Simulation summary

Within r²SCAN, La₆Sn₂C (space group Fm3̄m, cubic) is found to have a zz component of the La electric-field-gradient tensor in its principal axis system of -6.47 ×10²¹ V/m², a magnitude of CQ(La) of 32.2 MHz, a highest pure quadrupole resonance frequency of lanthanum of 6.90 MHz, a zz component of the C electric-field-gradient tensor in its principal axis system of -0.08 ×10²¹ V/m² and an electric field gradient asymmetry η at the carbon nucleus of 0.00.